## Ir in Fm-3m, No. 225, under negative hydrostatic pressure
r²SCAN results
lowest phonon frequency (over a small supercell's wavevectors without the translations, negative if imaginary, at 6% mean linear strain): 1.17 THz

## a-Al2O3 slab with 7.2 surface OH per nm², reaction O-H* + butanal → O-(butanal·H)*, 1.11 nm² supercell
ωB97M-V//r2SCAN+rVV10 results
remark: r2SCAN+rVV10 missed its lab check on barriers; one patch of a glass that a learned potential made; other bonds change too; the slab has a lower form
transition-state energy (relative to the separated reactants): 0.01 eV

## ScIrGe in Pnma, No. 62, crystal structure from r2SCAN, cell edges b, a, c in order of increasing length
r²SCAN results
mean Fermi velocity: 3.08 ×10⁵ m/s

## HfN in Fm-3m, randomly placed Ti atoms on Hf sites, 12.0 per 100 lattice sites, or 24% of the Hf sites, atoms at rest, averaged over directions
PBEsol + Kubo-Greenwood results
remark: not checked against measurements; the extrapolation to zero broadening is over 20% unsure
residual resistivity: 8.9 μΩ cm
residual resistivity per defect concentration: 0.74 μΩ cm per % of sites